First-principles data

[DFT-r2SCAN] Gd4Zn5Ge6 in Cmc21: spin polarization at EF = 2 %
[r2SCAN+U] monoclinic Rh2NiLi2O6 in #12: spin polarization at EF = 100 %